Computed values

Calculations on an O atom (bonded to 2 In and 1 Zn; 2.70 Å from the defect) at an O vacancy holding one H (charge +1; as H on metal; the missing O was bonded to 1 In, 1 Ga and 2 Zn; nearest metals Zn at 1.8 Å, In at 2.2 Å, Zn at 2.3 Å, Zn at 3.0 Å and Ga at 3.1 Å) in melt-quenched amorphous InGaZnO4 (quench rate 3 K/ps) with DFT-r2SCAN (remark: such values missed their lab check; a learned potential made the glass) yield a quadrupole coupling C_Q of ¹⁷O of 5.40 MHz and a field-gradient asymmetry η of 0.39.